[PBEsol] ScLaNa2SeS3 (space group No. 6): formation energy = -1.8 eV per atom
[MS1] InCd2KTe4 (space group No. 121): effective mass of electrons = 0.12 m_e
[PBEsol] MoNbTa2P4 (space group No. 156): mean atomic volume = 15 A^3/atom
[PBEsol] AlGeS2 (space group No. 166): mean atomic volume = 19 A^3/atom
[PBEsol] L12 AgCu3: bulk elastic modulus = 152 GPa
[PBEsol] SnCaAg2S4 (space group No. 121): minimum optical phonon frequency ω_min at the Γ point (imaginary modes negative) = 32.13 cm⁻¹
[PBEsol] ScTlF6 (space group No. 148), P = 20 GPa: mean atomic volume = 11 A^3/atom
[vdW-DF2] ZrZn6O8 (space group No. 225): minimum optical phonon frequency ω_min at the Γ point (imaginary modes negative) = -118.7 cm⁻¹
[PBEsol] HfGe3O8 (space group No. 10): minimum optical phonon frequency ω_min at the Γ point (imaginary modes negative) = 109.1 cm⁻¹, lattice thermal conductivity at 300 K, averaged over x, y and z = 18.61 W/mK, average κL at 300 K (isotopically pure) = 18.96 W/mK
[r2SCAN] PtNb (space group No. 51), uniaxial strain ∥ [001]: +0.8%: minimum optical phonon frequency ω_min at the Γ point (imaginary modes negative) = 85.17 cm⁻¹
[r2SCAN] Zr2CuAs4 (space group P-4m2), +0.75% biaxial strain in the (001) plane: length of lattice vector a = 3.794 Å, c-axis lattice parameter = 9.057 Å, crystallographic density Dx = 6.952 g/cc, avg. NN distance rNN = 2.602 Å, d_min(Cu–first shell) = 2.387 Å, first-shell Cu bond distance (max.) = 2.387 Å
[r2SCAN] ordered CdS0.5Se0.5 (space group No. 115) (remark: without LO-TO splitting): highest optical phonon frequency at Γ = 277 cm⁻¹
[r2SCAN] GdScCu2O2Te2 (space group P4mm): formation energy = -1.9 eV per atom
[optB86b-vdW] PdCoSi2 (space group No. 26): mean atomic volume = 13 A^3/atom
[PBEsol] In2MgSeS3 (space group No. 1), uniaxial strain ∥ [100]: +1.2%: minimum optical phonon frequency ω_min at the Γ point (imaginary modes negative) = 74.77 cm⁻¹, one-third of the trace of the high-frequency dielectric tensor = 5.896, directionally averaged long-wavelength refractive index = 2.428
[MS-PBEl] ReAlB4 (space group P6/mmm): N(E) within ~0.2 eV of EF = 0.332 states/eV per atom
[optB86b-vdW] Sb2Se2Te (space group R3m), -2% uniaxial strain along [0001]: elastic strain energy = 1.294 meV per atom, σ_uniaxial (tensile > 0) = -0.705 GPa
[Stillinger-Weber (force field)] Hg2Zn3SSe4 (space group R3m), +2.4% biaxial strain in the (11-20) plane: elastic strain energy = 9.139 meV per atom, average in-plane stress (σxx + σyy)/2 (tensile > 0) = 2.466 GPa
[PBEsol] BiAlScLiO6 (space group No. 146), uniaxial strain ∥ [1-100]: +1.5%: minimum optical phonon frequency ω_min at the Γ point (imaginary modes negative) = 166.7 cm⁻¹, one-third of the trace of the high-frequency dielectric tensor = 5.302, directionally averaged long-wavelength refractive index = 2.303
[PET-MAD-S 1.6 (machine-learned potential)] ordered GeS0.4Se0.4Te0.2 (space group No. 160): elastic constant C44 = 34.08 GPa, Voigt-Reuss-Hill Poisson ratio ν_VRH = 0.218, longitudinal wave speed cL in a polycrystal = 3.477 km s⁻¹, polycrystalline transverse sound velocity = 2.088 km s⁻¹, Debye temperature (elastic) = 240.0 K
[HSE06] Fr6H2BrCl3 (space group No. 8), biaxial ε∥ = +3%, (100) plane: theoretical band-gap energy = 3.5 eV
[PBEsol] AlCu2CaS4 (space group No. 121): elastic constant C44 = 22.41 GPa, Voigt-Reuss-Hill Poisson ratio ν_VRH = 0.342, longitudinal wave speed cL in a polycrystal = 5.295 km s⁻¹, polycrystalline transverse sound velocity = 2.592 km s⁻¹, Debye temperature (elastic) = 330.0 K
[LDA] Ge2Sn4SiC (space group No. 38), [100] axis strained by +1.6%, remaining dimensions unchanged: N(E) within ~0.2 eV of EF = 0.164 states/eV per atom, elastic strain energy = 2.148 meV per atom, σ_uniaxial (tensile > 0) = 1.779 GPa
[HISS] RuPbTeO6 (space group No. 149): theoretical band-gap energy = 2.9 eV